Simulation summary

Q: What does r2SCAN meta-GGA give for orthorhombic PdSeS in Pca2_1?
A: The average volume per atom is 21.6 Å³/atom.